## GaFe3O6 in R3
PBE+U results
remark: doubtful: it includes the strain energy of another functional's geometry
mixing energy relative to Fe2O3 and Ga2O3 in the R-3c structure: -172.7 meV atom⁻¹